* monoclinic HfO2 in P21/c, #14, Sn_{Hf}-N_{O} complex, charge +2, spin 1/2, on the O site with 3 Hf at a mean 2.08 Å, about C1 symmetry, nucleus: Hf with 7 O at 2.05 to 2.26 Å, 3.06 Å from the atom with the most spin: HSE06 hybrid DFT net spin on the atom (in its Voronoi cell) 0.005 electrons, net p spin on the atom (in its PAW sphere) 0.001 electrons, net d spin on the atom (in its PAW sphere) 0.004 electrons
* 4H-SiC in P63mc, #186, N_{C}-C_{Si} complex, 4H polytype, charge 0, spin 1/2, on the hexagonal site of C and the quasi-cubic site of Si, about Cs symmetry, nucleus: Si with 4 C at 1.88 to 1.91 Å, 2.66 Å from the atom with the most spin: PBEsol on HSE06 geometries net spin on the atom (in its Voronoi cell) 0.040 electrons